First-principles data

film of Bi₂O₂Se(101) on AgCu₂PS₄(010)
functional: r2SCAN+rVV10 with HSE06 band edges
remark: this method missed its lab check
electron barrier from AgCu₂PS₄ into Bi₂O₂Se: -1.25 eV

film of PbSe(111) on ZnSb(001)
functional: r2SCAN+rVV10 with HSE06 band edges
remark: this method missed its lab check
electron barrier from ZnSb into PbSe: -0.07 eV

film of Bi₂Se₃O₁₀(110) on SnSb₂Te₄(0001)
functional: r2SCAN+rVV10 with HSE06 band edges
remark: this method missed its lab check
electron barrier from SnSb₂Te₄ into Bi₂Se₃O₁₀: 1.45 eV

film of BaS(100) on BiOF(001)
functional: r2SCAN+rVV10 with HSE06 band edges
remark: this method missed its lab check
electron barrier from BiOF into BaS: 1.05 eV

film of La₂O₂S(0001) on PbS(111)
functional: r2SCAN+rVV10 with HSE06 band edges
remark: this method missed its lab check
electron barrier from PbS into La₂O₂S: 2.23 eV

C2/c Ta2O5(100) on Fm-3m PbTe(111)
functional: r2SCAN+rVV10 with HSE06 band edges
remark: this method missed its lab check
electron barrier from PbTe into Ta₂O₅: 0.28 eV

I4/mmm Bi2O2Se(103) on F-43m ZnS(110)
functional: r2SCAN+rVV10 with HSE06 band edges
electron barrier from ZnS into Bi₂O₂Se: -1.93 eV

film of Bi₂Te₂Se(0001) on WO₃(001)
functional: r2SCAN+rVV10 with HSE06 band edges
remark: this method missed its lab check
electron barrier from WO₃ into Bi₂Te₂Se: 0.50 eV

film of GeSb₂Te₄(0001) on tetragonal ZrO₂(101)
functional: r2SCAN+rVV10 with HSE06 band edges
remark: this method missed its lab check
electron barrier from ZrO₂ into GeSb₂Te₄: -1.98 eV

film of Th₃N₄(011̄5) on Bi₂S₃(100)
functional: r2SCAN+rVV10 with HSE06 band edges
electron barrier from Bi₂S₃ into Th₃N₄: 2.22 eV

film of PbS(100) on GaO₂H(100)
functional: r2SCAN+rVV10 with HSE06 band edges
remark: this method missed its lab check
electron barrier from GaO₂H into PbS: -0.89 eV

film of Bi₂O₂Se(101) on Ba₂PbO₄(001)
functional: r2SCAN+rVV10 with HSE06 band edges
electron barrier from Ba₂PbO₄ into Bi₂O₂Se: -0.07 eV

film of PbS(100) on hexagonal CuAlO₂(101̄0)
functional: r2SCAN+rVV10 with HSE06 band edges
remark: this method missed its lab check
electron barrier from CuAlO₂ into PbS: -1.15 eV

Cmcm InPO4(011) on Fm-3m PbTe(100)
functional: r2SCAN+rVV10 with HSE06 band edges
remark: this method missed its lab check
electron barrier from PbTe into InPO₄: 1.17 eV

film of Ca₄P₂O(001) on InSb(110)
functional: r2SCAN+rVV10 with HSE06 band edges
remark: this method missed its lab check
electron barrier from InSb into Ca₄P₂O: 1.26 eV

R-3m GeSb2Te4(0001) on Pnma Tl2BeF4(100)
functional: r2SCAN+rVV10 with HSE06 band edges
remark: this method missed its lab check
electron barrier from Tl₂BeF₄ into GeSb₂Te₄: -2.46 eV

film of TlI(111) on Sr₄As₂O(001)
functional: r2SCAN+rVV10 with HSE06 band edges
remark: this method missed its lab check
electron barrier from Sr₄As₂O into TlI: -0.79 eV

film of Bi₂O₂Se(103) on LiTa₃O₈(111̄)
functional: r2SCAN+rVV10 with HSE06 band edges
electron barrier from LiTa₃O₈ into Bi₂O₂Se: -2.25 eV

film of LiTa₃O₈(110) on rhombohedral GeTe(112̄0)
functional: r2SCAN+rVV10 with HSE06 band edges
remark: this method missed its lab check
electron barrier from GeTe into LiTa₃O₈: 0.16 eV

film of CaGeN₂(100) on Bi₄Ge₃O₁₂(110)
functional: r2SCAN+rVV10 with HSE06 band edges
remark: this method missed its lab check
electron barrier from Bi₄Ge₃O₁₂ into CaGeN₂: 2.07 eV

film of PtS(101) on PbSe(100)
functional: r2SCAN+rVV10 with HSE06 band edges
remark: this method missed its lab check
electron barrier from PbSe into PtS: 0.76 eV

film of monoclinic Al₂O₃(100) on Pb₂ZrTiO₆(110) [perovskite (100)]
functional: r2SCAN+rVV10 with HSE06 band edges
remark: this method missed its lab check
electron barrier from Pb₂ZrTiO₆ into Al₂O₃: 2.76 eV

film of Bi₂Se₃O₁₀(110) on PrCuS₂(110)
functional: r2SCAN+rVV10 with HSE06 band edges
remark: 4f levels left out; this method missed its lab check
electron barrier from PrCuS₂ into Bi₂Se₃O₁₀: -1.05 eV

film of Bi₂O₂S(021) on Te(101̄0)
functional: r2SCAN+rVV10 with HSE06 band edges
remark: this method missed its lab check
electron barrier from Te into Bi₂O₂S: -0.04 eV